Calculated properties

At the r²SCAN level, Hf<sub>2</sub>Fe<sub>5</sub>GeB<sub>2</sub> (No. 127) shows a principal EFG component V<sub>zz</sub> at the Hf site of 15.0 ×10²¹ V/m², an electric field gradient asymmetry η at the hafnium nucleus of 0.63, an abs(C<sub>Q</sub>) for Hf of 1226 MHz, a position of the highest-frequency peak in the hafnium NQR spectrum of 252 MHz, a principal EFG component V<sub>zz</sub> at the Ge site of 4.52 ×10²¹ V/m² and an electric field gradient asymmetry η at the germanium nucleus of 0.84. At the r²SCAN level, BaRhIrGe<sub>2</sub> (No. 119) shows an imaginary part of the interband dielectric function at 0.5 eV of 23, an imaginary part of the interband dielectric function at 0.75 eV of 21, an imaginary part of the interband dielectric function at 1 eV of 19, an imaginary part of the interband dielectric function at 1.25 eV of 18, an imaginary part of the interband dielectric function at 1.5 eV of 21 and an imaginary part of the interband dielectric function at 2 eV of 13. At the r²SCAN+rVV10 shifted to the HSE06 gap level, NaCeCuTe3 (Cmcm) shows an index of refraction for a-polarized light (589 nm) of 3.13, a n (E ∥ b, λ = 589 nm) of 3.10 and a refractive index along the c axis at 589 nm of 3.16. According to r²SCAN, ordered TiTa<sub>0.5</sub>Nb<sub>0.5</sub> (No. 123) has an abs(C<sub>Q</sub>) for Ta of 236 MHz, a position of the highest-frequency peak in the tantalum NQR spectrum of 50.6 MHz, a principal EFG component V<sub>zz</sub> at the Nb site of -1.53 ×10²¹ V/m², an electric field gradient asymmetry η at the niobium nucleus of 0.00, an abs(C<sub>Q</sub>) for Nb of 11.9 MHz and a position of the highest-frequency peak in the niobium NQR spectrum of 1.98 MHz. At the r²SCAN+rVV10 level, C6H6CuN2O4 (C2/c) shows a net magnetic moment μ of 0.00 μB per atom. At the r²SCAN level, YbZn<sub>2</sub> (No. 74) shows a bulk elastic modulus of 60 GPa. According to r²SCAN, LiYGe<sub>2</sub>O<sub>6</sub> (No. 15) has a V/N of 12.9 Å³/atom. At the r²SCAN level, La<sub>4</sub>ZnAl<sub>3</sub> (No. 123) shows an Al 3p PDOS per atom integrated over occupied states of 1.9 and an occupied Al 3p band center relative to the Fermi level of -1.39 eV.